DFT results

HSE06 run on 2H-molybdenum(IV) sulfide, Ta_Mo–N_S complex, 2H polytype, at the measured lattice, charge -1, Cs symmetry finished: interatomic distance d_N–Mo from the defect N, averaged over 2 adjacent Mo atoms = 2.001 Å
ωB97M-V/SMD//B3LYP-D4 run on IM2 (aqueous Si–O cleavage by H₂F₃⁻, SiF₃-OSiH₃ cluster model of SiO₂), 3 further explicit waters, etchant at 1 mol/L, associative path; at this point: adduct finished: bond order (Wiberg) of the Si–O linkage to the departing fragment = 0.39, partial charge on the leaving oxygen from intrinsic atomic orbital analysis = -0.84 e
r²SCAN ΔSCF on r²SCAN+rVV10 geometries run on adsorbate-free Ti(0001), surface Ti atom (bonded to H and 9 Ti, and to 2 O of the adsorbate; 0.1 Å below the adsorbate-free surface's top heavy atom) beside reacted HCOOH (split into CHO2 (on Ti) and H (on Ti)), coverage 0.84 per nm² (remark: its lab check passed, but had no case like this; other products may be lower) finished: Ti 2p3/2 binding energy (referenced to the Fermi level, calibrated to one measured line) = 453.90 eV, Ti 2p3/2 CLS relative to the substrate component = 0.17 eV, initial-state contribution to the substrate-referenced titanium 2p3/2 binding-energy shift = 0.28 eV, final-state relaxation term in BE(Ti 2p3/2) − BE(substrate Ti 2p3/2) = -0.11 eV
ωB97M-V//r²SCAN+rVV10 run on GaF₃(01-12) carrying one additional GaF₃ formula unit, reaction GaBr2* + F* + HBr(g) → GaBr3* + HF(g) at the added Ga atom (originally bonded to 6 F), 2.01 nm² cell (remark: not checked against measurements; a state may be metastable) finished: ΔE of ligand uptake = -0.17 eV
r²SCAN+rVV10 run on initially bare Si(111), with adatoms and rest atoms (2×2), after adsorbing 15.6 F per nm², removal of one surface atom as SiF2(g), 1.53 nm² cell (remark: not checked against measurements; a rebuilt layer, which a real surface needn't reach; an upper bound) finished: E_removal (easiest site found, any ligands from the surface) = 2.31 eV
PBEsol run on titanium(IV) oxide (space group P4₂/mnm, no. 136), rutile-type structure, in tension along [110], other stresses relaxed (remark: past the first instability in r2SCAN) finished: true tensile stress at 1% strain = 3.95 GPa, true tensile stress at 2.5% strain = 9.35 GPa, true tensile stress at 5% strain = 17.0 GPa, true tensile stress at 7.5% strain = 22.7 GPa, true tensile stress at 10% strain = 26.4 GPa, true tensile stress at 12.5% strain = 28.3 GPa
HSE06 run on substitutional tin (Sn_Ga) with additional hydrogen near the a-HfO₂/a-InGaZnO₄ heterointerface, 1.2 Å into the amorphous InGaZnO4 from interface 1 (remark: one site in one model; includes a wider rearrangement of the stack; an unsure charge correction; not checked against measurements) finished: H dissociation energy to interstitial H 5.8 Å into a-InGaZnO₄, EF at the VBM of a-InGaZnO₄ = -0.17 eV, binding energy relative to interstitial H 5.8 Å into amorphous InGaZnO₄, bound positive, midgap Fermi level of amorphous InGaZnO₄ = -0.17 eV, hydrogen binding energy with respect to interstitial H 5.8 Å into amorphous InGaZnO₄ (positive = bound), Fermi level at the conduction-band minimum of amorphous InGaZnO₄ = -0.17 eV
DD-r²SCAN run on Cu2O (space group Pn-3m), Cl on O's site next to Mg on Cu's site, in its lowest form at each charge (remark: the supercell may bias an open shell's anisotropy; not checked against measurements) finished: lowest principal value of the force dipole tensor at defect charge q = -1, Fermi level at the top of the valence band (positive when it dilates the crystal) = -9.5 eV, middle of the three eigenvalues of the elastic dipole P, charge state q = -1, Fermi level pinned at the VBM, P > 0 for expansion = -4.8 eV, largest elastic dipole eigenvalue at charge -1, Fermi energy at the valence-band maximum (positive if the lattice expands) = -2.2 eV
r²SCAN+rVV10 run on Sn-substituted Pca2₁ ZrO₂, 6.25% of cation sites, clamped to the polar phase's (001) plane at -2% biaxial strain, in its own lowest orientation, one quasi-random Zr30Sn2O64 cell finished: Bader charge of Sn (average) = 2.59 e, Bader charge of Zr (average) = 2.69 e, Bader charge of O (average) = -1.34 e
HISS run on Ge_Ga point defect close to the interface of amorphous Al₂O₃ on amorphous InGa₃Zn₂O₈, 0.6 Å into the amorphous InGa3Zn2O8 from interface 1, at a site bonded to 4 O, Fermi level at the VBM of amorphous InGa3Zn2O8, against Ge and α-Ga (remark: one site in one model; a hybrid's energy for a metal is a doubtful reference; not checked against measurements) finished: defect formation energy E_f for q = +1 = -2.37 eV, defect formation energy E_f for q = 0 = 2.49 eV, defect formation energy E_f for q = -1 = 5.94 eV
PBEsol ΔSCF on r²SCAN+rVV10 geometries run on bare non-crystalline Al₂O₃, surface Al atom (bonded to 3 O, and to Cl of the adsorbate; 0.1 Å below the adsorbate-free surface's top heavy atom) beside intact adsorbed TiCl4, coverage 0.90 per nm² (remark: its lab check passed, but had no case like this; one small patch, and a learned potential made the glass; at best metastable, as a reacted form is lower) finished: Al 2p3/2 CLS relative to the substrate component = 0.06 eV
r²SCAN run on monoclinic HfO2 (space group P21/c), Nb on Hf's site next to Si on Hf's site, net spin 2 μB at charge -1 and 1 μB at charge -2, in a metastable form at charge -2 (remark: such values missed their lab check) finished: relaxation energy in charge state -1, from the equilibrium geometry of charge state -2 = 0.75 eV, Huang-Rhys parameter for charge state -1, from the relaxed geometry of charge state -2 = 20, effective phonon frequency ħΩ for charge state -1 in the -1/-2 configuration coordinate diagram = 29 meV, effective phonon frequency ħΩ for charge state -2 in the -1/-2 configuration coordinate diagram = 25 meV
LDA run on tetragonal (P42/nmc) ZrO2 with Ti on 12.5% of the cation sites, clamped to the polar phase's (111) plane at +2% biaxial strain, in its own lowest orientation, one quasi-random Zr28Ti4O64 cell (remark: the same calculation in r2SCAN+rVV10 missed its lab check; the polar phase is strongly distorted; the tetragonal cell is distorted, and is tetragonal only on average) finished: energy relative to the polar o-phase (Pca2_1) film = -2.0 meV per formula unit
harmonic transition-state theory on rev-vdW-DF2 run on the reaction Ti(CH2)Cl3* → TiCl3* + CH2* on Si/Ti-terminated Ti5Si3(0001) (remark: this method missed its lab check on barriers; the program warned about an electronic state) finished: log10 of the forward rate constant in s⁻¹ at 200 °C = 11.7, log10 of the forward rate constant in s⁻¹ at 300 °C = 12.0, log10 of the forward rate constant in s⁻¹ at 400 °C = 12.2, log₁₀(k_−1/s⁻¹), reverse step, per site with θ = 1 for each reacting adsorbate, T = 300 °C = -0.7
LAK on r²SCAN geometries run on a-InGaO (In:Ga = 1:5), O atom (bonded to 2 In and 2 Ga at 1.89 to 2.29 Å), defect-free, quenched sample 6 (remark: such values missed their lab check; a learned potential made the glass) finished: ¹⁷O C_Q = -1.97 MHz
ωB97M-V//ωB97X-D3(BJ) run on gas-phase conversion of TiFI₃ to TiI₄ via protonolysis by HI with release of HF (remark: this method missed its lab check on activation energies) finished: enthalpy barrier at 298 K with respect to the free reactants on the singlet potential energy surface = 76.4 kJ mol⁻¹